A neutral vacant Ag site in cubic Cr$_{2}$AgS$_{4}$ (space group Fd-3m, #227) (Ag-rich conditions) was studied in DFT-r2SCAN, where its energy of formation with atoms fixed at their unrelaxed positions equals 1.56 eV and its ΔM$_{net}$ equals -1 Bohr magnetons.

hexagonal InAuTb(10-10) (space group P-62m, #189) (terminated by a half-occupied layer of InAuTb, with In beneath) was studied in DFT-r2SCAN, where its direction-averaged surface stress (tensile positive) equals 1.1 N/m.